N on O's site in amorphous In-Ga-Zn oxide (In:Ga:Zn = 3:2:1), at an O site originally bonded to Ga at 1.82 Å, Zn at 1.88 Å, In at 2.14 Å; DD-PBE0 (remark: a learned potential made the glass; not checked against measurements, and a related check on crystals missed; one site in one model); E_c − ε(+/−) 0.33 eV; ε(+/−) − E_v 2.95 eV
free-standing ML h-BN containing the Ge_B–H adatom complex; HSE06 (remark: the conduction band edge is a weakly bound state; such values missed their lab check); E_c − ε(+/0) 6.16 eV; E_c − ε(0/−) -0.10 eV
substitutional nitrogen impurity (N_O) in amorphous InGaZnO4 prepared by melt quenching at 270 K/ps, at an O site originally bonded to Ga at 1.88 Å, In at 2.08 Å, Zn at 2.28 Å, In at 2.36 Å; r²SCAN (remark: a learned potential made the glass; not checked against measurements, and a related check on crystals missed; the RPA puts such levels lower in energy; one site in one model; includes a lasting rearrangement of the glass); E_c − ε(+/−) 0.98 eV
V_O in a-In-Ga-Zn-O (In:Ga:Zn = 2:3:1), mean over sites; r²SCAN (remark: a learned potential made the glass; not checked against measurements; the RPA puts such levels lower in energy; some of its traps are shallow in r2SCAN, and may ionise in a larger cell); E_c − ε(2+/0) -0.23 eV; (+2/0) charge transition level below the conduction band minimum, after any downhill hop in each charge state -0.38 eV; +2/0 transition level below the conduction band, with both charges kept at one site -0.12 eV
amorphous indium gallium oxide (In:Ga = 1:2 in atomic ratio) with interstitial hydrogen, mean over sites; HSE06 (relaxed in HSE06) (remark: a learned potential made the glass; not checked against measurements; the RPA puts such levels lower in energy); E_c − E(+1/-1) (q = -1: hydride only) -0.70 eV
N_O defect in a-In-Ga-O (In/Ga = 2/1), at an O site originally bonded to In at 2.08 Å, In at 2.14 Å, In at 2.15 Å, In at 2.40 Å; HSE06 (remark: a learned potential made the glass; not checked against measurements, and a related check on crystals missed; a single hole may be bound too weakly; one site in one model); E_c − ε(+/0) 1.19 eV; E_c − ε(0/−) 0.61 eV; ε(+/0) − E_v 1.34 eV; ε(0/−) − E_v 1.92 eV
N on O's site in amorphous In-Ga-Zn oxide (In:Ga:Zn = 1:1:4), at an O site originally bonded to Zn at 1.87 Å, Zn at 1.92 Å, Zn at 1.93 Å, In at 2.24 Å; DD-PBE0 (remark: a learned potential made the glass; not checked against measurements, and a related check on crystals missed; a single hole may be bound too weakly; one site in one model); E_c − ε(+/0) 0.99 eV; E_c − ε(0/−) 1.05 eV; ε(+/0) − E_v 2.26 eV; ε(0/−) − E_v 2.19 eV
interstitial O2 in amorphous InGaZnO_x (In:Ga:Zn = 1:3:2), at a site beside a void where it rests at charge 0 as a triplet O2 molecule, with O bonded to no metal, and O bonded to no metal; r²SCAN (remark: a learned potential made the glass; not checked against measurements, and a related check on crystals missed; one site in one model); E_c − ε(0/2−) 0.62 eV; E_c − ε(0/−) 0.90 eV; E_c − ε(−/2−) 0.34 eV
O interstitial in amorphous In-Ga-Zn-O (In:Ga:Zn = 2:1:2), at a site where it rests at charge 0 as a peroxide ion, with O bonded to Ga at 1.93 Å, In at 2.32 Å, In at 2.50 Å, and O bonded to Ga at 1.99 Å, Zn at 2.05 Å; DD-PBE0 (remark: a learned potential made the glass; not checked against measurements, and a related check on crystals missed; a single hole may be bound too weakly; one site in one model; includes a lasting rearrangement of the glass); E_c − ε(0/−) 0.60 eV; E_c − ε(−/2−) 1.47 eV; ε(0/−) − E_v 2.49 eV; ε(−/2−) − E_v 1.62 eV
N_O defect in a-In-Zn-O (In/Zn = 5/1), at an O site originally bonded to Zn at 2.04 Å, In at 2.27 Å, In at 2.32 Å, In at 2.43 Å, In at 2.53 Å; HISS (remark: a learned potential made the glass; not checked against measurements, and a related check on crystals missed; a single hole may be bound too weakly; one site in one model); E_c − ε(+/0) 0.65 eV; E_c − ε(0/−) 0.72 eV; ε(+/0) − E_v 2.17 eV; ε(0/−) − E_v 2.10 eV
amorphous indium gallium oxide (In:Ga = 1:1 in atomic ratio) with interstitial oxygen, at a site where it rests at charge 0 as a peroxide ion, with O bonded to Ga at 1.89 Å, In at 2.21 Å, and O bonded to In at 2.15 Å, Ga at 2.27 Å, In at 2.37 Å; r²SCAN (remark: a learned potential made the glass; not checked against measurements, and a related check on crystals missed; a single hole may be bound too weakly; one site in one model); E_c − ε(0/−) 0.75 eV; E_c − ε(−/2−) 0.78 eV; ε(0/−) − E_v 0.76 eV; ε(−/2−) − E_v 0.74 eV
N_O defect in a-In-Ga-O (In/Ga = 1/5), at an O site originally bonded to Ga at 1.91 Å, Ga at 2.06 Å, Ga at 2.07 Å, In at 2.33 Å; DD-PBE0 (remark: a learned potential made the glass; not checked against measurements, and a related check on crystals missed; a single hole may be bound too weakly; one site in one model); E_c − ε(+/0) 1.89 eV; E_c − ε(0/−) 2.39 eV; ε(+/0) − E_v 2.49 eV; ε(0/−) − E_v 1.99 eV